Simulation summary

compound & space group & theory & energy relative to the rock-salt phase [meV per atom] \\
\hline
B2 RbI & - & RPA@r2SCAN & 18.05 \\
RbCl & R3m & RPA@r2SCAN & 25.11 \\